Formula, Space group, Method, Result
RbLiS, P213, r²SCAN, total magnetic moment per atom 0.00 μB per atom
Na3SnIrO5, C2/m, r²SCAN, D_calc 6.57 g/cc; energy above the convex hull of competing phases 35 meV atom⁻¹; E_coh 4.39 eV per atom